At the HSE03+SOC level, the (100) surface of LaRuGe3 in I4mm (4.4 Å film) shows a vacuum work function of 4.25 eV.

At the GGA-PBEsol level, a (001)-oriented surface of Ni4Co in I4/m, #87 (slab thickness = 3.5 Å) shows a vacuum work function of 5.07 eV.

According to r²SCAN, a (11-20)-oriented surface of InTi2N in R3m, #160 (slab thickness = 6.1 Å) has a vacuum work function of 3.51 eV.

According to GGA-PBEsol, a (100)-oriented surface of Pd2BaP4 in I4/mmm, #139 (slab thickness = 10.2 Å) has a vacuum work function of 4.35 eV.